When the band of the O-H stretch of hydrogen-bonded OH bonded to Si (one mode per cell) at the reacting site before the step Hf-O-H* + Ti(OMe)4 → Hf-O-Ti(OMe)3* + MeOH (earlier: HfCl4 binds at O-H and loses Cl as HCl, then H2O replaces the grafted group's Cl with OH, releasing HCl (three times)) on alpha-cristobalite SiO$_2$ (101) surface carrying 4.9 × 10¹⁴ single silanols/cm² (1.6 nm² cell) is calculated with rev-vdW-DF2 (remark: such values missed their lab check in r2SCAN+rVV10), the harmonic frequency is 3229 cm⁻¹.